DFT results

We ran BLYP on Ag3 Cu3 Pt2 in Fmmm and found that its calculated band gap is 0.0 eV.
When Hf1 Mo2 N4 Ti1 in P2/m is calculated with PBEsol, the lowest zone-center optical phonon frequency (negative if imaginary) is 131.6 cm-1.
When Ca2 Ge3 Ru4 Si1 Sr2 in I4mm (biaxially strained by +0.8% in the (001) plane) is calculated with r²SCAN (remark: without LO-TO splitting), the highest-frequency Γ mode without LO–TO splitting is 361 cm-1.
When Au2Ni3AgIn2 in C222 is calculated with PBEsol, the a is 5.506 Å, the b-axis length is 7.948 Å, the cell parameter along the c axis is 5.527 Å, the crystallographic density D$_{x}$ is 12.46 g/cc and the mean nearest-neighbor separation is 2.715 Å.